Simulation summary

We ran r2SCAN+rVV10 on TiInPSe5 (C2/m) and found that its me* (DOS) is 3.8 m_e, its CB effective density of states at 300 K is 1.9e+20 per cm³, its splitting between the lowest and second-lowest conduction bands is 0.33 eV, its mh* is 0.74 m_e, its hole DOS mass mdh is 1.5 m_e and its hole effective density of states (Nv) at 300 K is 4.5e+19 per cm³.
We ran r2SCAN meta-GGA on BaB2C2 (I4/mcm) and found that its me* (DOS) is 1.0 m_e, its CB effective density of states at 300 K is 2.6e+19 per cm³, its splitting between the lowest and second-lowest conduction bands is 1.40 eV, its mh* is 0.70 m_e, its hole DOS mass mdh is 1.8 m_e and its hole effective density of states (Nv) at 300 K is 5.9e+19 per cm³.